Mn3Si in Pm-3m was studied in r²SCAN, by a search for non-collinear orders, where its net magnetic moment (non-collinear calculation) equals 3.77 μB per formula unit.